r2SCAN+D3(BJ)-ATM run on trigonal RhKO2 (space group P-3m1) finished: wavenumber of the lowest-lying optical phonon at the Brillouin zone centre (negative if imaginary) = 105.7 cm^-1, orientationally averaged electronic relative permittivity εr,∞ = 5.606, n∞ (orientational average) = 2.368
hybrid DFT (HSE06) run on KMnSe2 (space group I-4m2) (remark: doubtful: it relaxed to a cell whose proportions differ from the given one's by over 8%) finished: wavenumber of the lowest-lying optical phonon at the Brillouin zone centre (negative if imaginary) = 66.05 cm^-1